{"compound": "cubic Cs2PbTeO6", "space_group": "Fm-3m", "method": "r²SCAN+rVV10", "enthalpy of formation [eV atom⁻¹]": -1.24}
{"compound": "monoclinic TlF2", "space_group": "C2/c", "method": "r²SCAN+rVV10", "enthalpy of formation [eV atom⁻¹]": -2.01}
{"compound": "monoclinic thallium tetrafluoroaluminate", "space_group": "C2/c", "method": "DFT-PBEsol", "enthalpy of formation [eV atom⁻¹]": -2.97}
{"compound": "trigonal Na3BiV2O8", "space_group": "P-3", "method": "DFT-r2SCAN", "enthalpy of formation [eV atom⁻¹]": -2.21}
{"compound": "Ti2P", "space_group": "P-62m", "method": "DFT-r2SCAN", "enthalpy of formation [eV atom⁻¹]": -1.15}
{"compound": "rhombohedral silver(I) phosphate", "space_group": "R3c", "method": "DFT-r2SCAN", "enthalpy of formation [eV atom⁻¹]": -1.22, "measured": "Ag3PO4 (P-43n): formation enthalpy -1.2804 eV/atom"}
{"compound": "orthorhombic CsCoCrF6", "space_group": "Imma", "method": "r²SCAN+U", "enthalpy of formation [eV atom⁻¹]": -2.89}
{"compound": "CaNiGe", "space_group": "P213", "method": "DFT-r2SCAN", "enthalpy of formation [eV atom⁻¹]": -0.55}
{"compound": "cubic potassium hexafluorostannate(IV)", "space_group": "Fm-3m", "method": "DFT-r2SCAN", "enthalpy of formation [eV atom⁻¹]": -2.94}
{"compound": "trigonal NaNb(BO3)2", "space_group": "P-31c", "method": "DFT-r2SCAN", "enthalpy of formation [eV atom⁻¹]": -2.64}
{"compound": "LuVO3", "space_group": "Pnma", "method": "DFT-HSE06", "enthalpy of formation [eV atom⁻¹]": -3.24}
{"compound": "orthorhombic RuSe2O6", "space_group": "Imm2", "method": "r²SCAN+rVV10", "enthalpy of formation [eV atom⁻¹]": -0.87}
{"compound": "monoclinic Cs2CuVS4", "space_group": "C2/c", "method": "r²SCAN+rVV10", "enthalpy of formation [eV atom⁻¹]": -1.25}
{"compound": "rhombohedral CoCr3S6", "space_group": "R-3", "method": "DFT-r2SCAN", "enthalpy of formation [eV atom⁻¹]": -0.87}
{"compound": "Mn2MoO6", "space_group": "P42/mnm", "method": "r²SCAN+U", "enthalpy of formation [eV atom⁻¹]": -1.95}
{"compound": "Bi2O3", "space_group": "R-3c", "method": "r²SCAN+D4", "enthalpy of formation [eV atom⁻¹]": -1.29, "measured": "Bi2O3 (monoclinic, P21/c): formation enthalpy -574 kJ/mol (298 K)"}
{"compound": "hexagonal NaAlO(CO3)", "space_group": "P-6", "method": "DFT-HSE06", "enthalpy of formation [eV atom⁻¹]": -2.10}
{"compound": "rhombohedral InIr3S6", "space_group": "R3", "method": "DFT-r2SCAN", "enthalpy of formation [eV atom⁻¹]": -0.52}
{"compound": "KNaAu2Se2", "space_group": "P21/m", "method": "r²SCAN+rVV10", "enthalpy of formation [eV atom⁻¹]": -0.73}
{"compound": "orthorhombic GdBiFe2O6", "space_group": "Pmn2_1", "method": "DFT-r2SCAN", "enthalpy of formation [eV atom⁻¹]": -2.10}
{"compound": "monoclinic KVP2S7", "space_group": "C2", "method": "DFT-r2SCAN", "enthalpy of formation [eV atom⁻¹]": -0.75}
{"compound": "orthorhombic NaCrZrF7", "space_group": "Cmcm", "method": "r²SCAN+U", "enthalpy of formation [eV atom⁻¹]": -3.39}
{"compound": "tetragonal Ta4OsSiB2", "space_group": "I4/mcm", "method": "DFT-PBE", "enthalpy of formation [eV atom⁻¹]": -0.63}
{"compound": "HfIBr2", "space_group": "Amm2", "method": "HSEsol", "enthalpy of formation [eV atom⁻¹]": -1.33}